Calculated properties

Experiment gives undoped BaTa2O6 (orthorhombic) a band gap of 4.1 eV.
Task: estimate the GGA-PBEsol result for Nb replacing Ta (NbTa) in BaTa₂O₆ (C2/m, monoclinic) (on 1 of 12 sublattice sites) (remark: doubtful: the cell isn't fully relaxed).
Answer: calculated widest gap near the Fermi level 3.814 eV and calculated gap between filled and empty levels 3.814 eV

Task: estimate the r²SCAN result for Ba₂SrV₃O₉ (P-3m1, trigonal).
Answer: density 6.127 g/cm³, mean distance to the nearest neighbour 2.110 Å, lattice constant a 5.524 Å, lattice constant c 6.759 Å, mean distance from Ba to its 12 nearest neighbours 2.769 Å and mean distance from Sr to its 12 nearest neighbours 2.746 Å